DFT results

r²SCAN run on ZnIn2Ga2 (R-3m) finished: formation enthalpy = 0.13 eV/atom
r²SCAN+U+rVV10 run on HgCrBr3 (R-3) finished: magnetic polarization J = 0.23 T
r²SCAN run on Sr2Ni3Sn5 (Ibam) finished: computed bandgap = 0.00 eV
r²SCAN run on Ca2PtAu3Sn4 (P-4m2) finished: number of electrons in occupied 5d states per Pt atom = 9.2, band center ε_5d − EF of occupied Pt states = -3.18 eV, number of electrons in occupied 5d states per Au atom = 9.7, band center ε_5d − EF of occupied Au states = -5.20 eV, number of electrons in occupied 5s states per Sn atom = 1.6, band center ε_5s − EF of occupied Sn states = -7.60 eV
r²SCAN run on Pt5GeAs (P4/mmm) finished: magnitude of e²qQ/h at the As site = 14.3 MHz, As NQR frequency ν_NQR (highest line) = 7.17 MHz
r²SCAN run on Rb(NH3)2F (C2/c) finished: NN N–H separation = 1.02 Å, NN H–F separation = 1.85 Å, NN Rb–F separation = 3.07 Å
r²SCAN run on Cu3AsS (P2_1/m) finished: DOS at EF = 0.44 per eV per atom
r²SCAN shifted to the HSE06 gap run on Y2Si(PO4)2(P2O7) (P21212) finished: refractive index in the long-wavelength limit = 1.57, high-frequency dielectric constant = 2.47, index of refraction n for 589 nm light = 1.58, long-wavelength birefringence = 0.040, 589 nm birefringence = 0.041, Vd = 75
r²SCAN run on Mg2ZrPt (Cmcm) finished: V/N = 19.9 A^3/atom
r²SCAN+rVV10 run on CdB3O3(OH)5·H2O (P-1) finished: number of electrons in occupied 4d states per Cd atom = 10, Cd 4d-band center vs. VBM (occupied states) = -5.58 eV, number of electrons in occupied 1s states per H atom = 0.4, H 1s-band center vs. VBM (occupied states) = -6.50 eV, number of electrons in occupied 2p states per B atom = 1.1, B 2p-band center vs. VBM (occupied states) = -5.18 eV
r²SCAN run on La2Al3Ge (P-6m2) finished: unscreened free-carrier plasma energy ħω_p = 3.65 eV, lowest bare plasma energy over all polarisations = 3.15 eV, lowest plasmon frequency = 12.86 eV, opaque-surface solar absorptance α_sol = 48 %, visible transmittance T_vis at a film thickness of 10 nm = 23 %, hyperbolic bandwidth = 0.00 eV
HSE06 run on Ca3Cu2O4F2 (I4/mmm) finished: magnitude of the largest Cu magnetic moment within atomic spheres = 0.66 μ_B
r²SCAN run on Ra3In2O5F2 (I4/mmm) finished: r2SCAN band gap without spin-orbit coupling = 2.09 eV
r²SCAN+U+rVV10 run on Cs2MoSCl5 (I4mm) finished: V/N = 29.2 A^3/atom
r²SCAN run on FeAl2 (Fd-3m) finished: NN Fe–Al separation = 2.43 Å
r²SCAN run on SrFeGa4 (Pmma) finished: NN Fe–Ga separation = 2.35 Å, NN Sr–Ga separation = 3.17 Å